DFT results

BaLa3 (10-10) surface [R-3m], 10.8 Å thick film | PET-OMAD-S (machine-learned potential) | surface energy 0.4 J/m²
TiCu2Al [Fm-3m], (110) surface, 8.4 Å film | WC (remark: doubtful: it includes the strain energy of another functional's geometry) | surface energy 2.0 J/m²
La2CuSi (11-20) surface [R3m], 8.4 Å thick film | HSE06 (remark: doubtful: it includes the strain energy of another functional's geometry) | surface energy 0.9 J/m²
Mg2NbPd3 (110) surface [P4/mmm], 4.1 Å thick film | LDA (remark: doubtful: it includes the strain energy of another functional's geometry) | surface energy 1.8 J/m²
Ir6Zn5Ge [Cmmm], (010) surface, 19.1 Å film | r2SCAN | surface energy 2.0 J/m²
Mg4In3Ga2 (110) surface [C2/m], 8.0 Å thick film | PBEsol (remark: doubtful: the cells may differ in a second way, such as a distortion that only some of them made, so their differences needn't come from the stated change) | surface energy 0.7 J/m²
Ba5Ag [P4/mmm], (110) surface, 8.8 Å film | HSE06 (remark: doubtful: it includes the strain energy of another functional's geometry) | surface energy 0.3 J/m²
Mg2NiGa3 [Cmcm], (010) surface, 4.2 Å film | PBEsol | surface energy 1.2 J/m²